Calculated properties

Calculations on hexagonal Al$_{4}$Au$_{2}$Y$_{3}$ [#189] with r2SCAN yield an average volume per atom of 21 Å3/atom. With vdW-DF3-opt2, we obtain for tetragonal ScSr$_{4}$SbS$_{4}$ [#87] an average volume per atom of 27 Å3/atom.